First-principles data

[DD-PBE0 on HSE06 geometries] diamond cubic Si (Fd-3m), Te on Si's site, charge +1, spin 1/2, about Td symmetry, nucleus: Si with 4 Si at 2.35 to 2.36 Å, 5.76 Å from the atom with the most spin, mean of 12 alike (remark: probably depends on the cell's size; sensitive to the k-mesh; the isotropic part lacks core polarization): isotropic ²⁹Si hyperfine parameter A_iso = -16.2 MHz, anisotropic part b of the silicon-29 hyperfine interaction (where A∥ = a + 2b) = -0.27 MHz